{"formula": "monoclinic hafnium(IV) oxide", "sg": "P21/c", "case": "tantalum–scandium complex (Ta_Hf–Sc_Hf), charge -1, spin 1/2, about C1 symmetry, nucleus: O with 3 Hf at 2.13 to 2.25 Å and 1 Ta at 2.18 Å, 2.18 Å from the atom with the most spin", "xc": "HSE06", "principal ¹⁷O hyperfine value (smallest in size) [MHz]": 3.93, "principal ¹⁷O hyperfine value (middle in size) [MHz]": 5.76, "principal ¹⁷O hyperfine value (largest in size) [MHz]": -7.93, "core-polarization part of the isotropic ¹⁷O hyperfine coupling [MHz]": 1.85}
{"formula": "α-aluminum(III) oxide", "sg": "R-3c", "case": "zirconium–lanthanum complex (Zr_Al–La_Al), charge -1, spin 1, about C1 symmetry, nucleus: O with 3 Al at 1.82 to 2.02 Å and 1 La at 2.42 Å, 3.35 Å from the atom with the most spin", "xc": "HSE06", "principal ¹⁷O hyperfine value (smallest in size) [MHz]": -4.36, "principal ¹⁷O hyperfine value (middle in size) [MHz]": -4.65, "principal ¹⁷O hyperfine value (largest in size) [MHz]": -9.06, "core-polarization part of the isotropic ¹⁷O hyperfine coupling [MHz]": 0.94}